DFT results

With r2SCAN, we obtain for Ba2Ta7O8S2 (space group I4/mmm) a magnetization M of 0.0 μB per atom.

Calculations on Na2GeSe3 (space group Cmc21) with r2SCAN+rVV10 yield a magnetization M of 0.0 μB per atom.

Calculations on Zr14N19 (space group Cmcm) with r2SCAN yield a magnetization M of 0.0 μB per atom.

With r2SCAN, we obtain for Nb5Ge3 (space group P63/mcm) a magnetization M of 0.0 μB per atom.

With r2SCAN+rVV10, we obtain for LaGe30MoTe32 (space group R3m) a magnetization M of 0.1 μB per atom.

Calculations on GeTe3 (space group P-3m1) with r2SCAN+rVV10 yield a magnetization M of 0.0 μB per atom.

With r2SCAN, we obtain for Mg3Ni2 (space group P21/m) a magnetization M of 0.0 μB per atom.

Calculations on PbCd7Cl12F6 (space group P312) with r2SCAN yield a magnetization M of 0.0 μB per atom.

Calculations on cubic cadmium peroxide with HSEsol yield a magnetization M of 0.0 μB per atom.

With r2SCANh, we obtain for BaCu16Hg7Ge8S32 (space group P-42m) a magnetization M of 0.0 μB per atom.

With r2SCAN+rVV10, we obtain for K2S11 (space group C2) a magnetization M of 0.0 μB per atom.

Calculations on Li3Zn2Be2Al3S10 (space group Pna21) with r2SCAN yield a magnetization M of 0.0 μB per atom.

With r2SCAN, we obtain for Y3IrTe2 (space group C2/m) a magnetization M of 0.0 μB per atom.

Calculations on BaLa7Sb6 (space group P21) with r2SCAN+rVV10 (remark: the magnetic order is undecided) yield a magnetization M of 0.2 μB per atom.

With HSEsol, we obtain for NaGe10MoTe8Se4 (space group P3m1) a magnetization M of 0.1 μB per atom.

Calculations on RhBi3 (space group Pnma) with r2SCAN+rVV10 yield a magnetization M of 0.0 μB per atom.